Computed values

ordered AlAs₀.₅Sb₀.₅ in R3m, +0.8% biaxial strain in the (10-10) plane by DFT (PBEsol) -> lowest Γ-point phonon frequency excluding acoustic modes (imaginary reported as negative) 57.12 1/cm
V3Ti2Ge3 in P63/mcm by PET-OMat-S (machine-learned potential) -> lowest Γ-point phonon frequency excluding acoustic modes (imaginary reported as negative) 64.83 1/cm
β-Ge3N4 in P63/m by r2SCAN meta-GGA -> lowest Γ-point phonon frequency excluding acoustic modes (imaginary reported as negative) 112.6 1/cm
TiRuIrAl in P4mm by optB88-vdW -> lowest Γ-point phonon frequency excluding acoustic modes (imaginary reported as negative) 133.8 1/cm
HfTi2CN2 in P3m1 by PET-OMAD-S (machine-learned potential) -> lowest Γ-point phonon frequency excluding acoustic modes (imaginary reported as negative) 144.3 1/cm
Mn₂Fe₅Co in Amm2 by MEAM (force field) -> lowest Γ-point phonon frequency excluding acoustic modes (imaginary reported as negative) 87.76 1/cm
Ta₅TiC₆ in C2/m by SevenNet-0 (machine-learned potential) -> lowest Γ-point phonon frequency excluding acoustic modes (imaginary reported as negative) 74.35 1/cm
SrHgPBr in Pmm2 by PET-OMAD-S+D3(BJ) (machine-learned potential) -> lowest Γ-point phonon frequency excluding acoustic modes (imaginary reported as negative) 58.57 1/cm